barium yttrium oxide in #62, Cl at the O position (ClO), growth environment most conducive to this defect, lattice site 4c (0.38, 0.25, 0.52) by r²SCAN with HSE06 band edges => E_f(q = +1, E_F = E_VBM) -1.75 eV, E_f(q = 0, E_F = E_VBM) 3.06 eV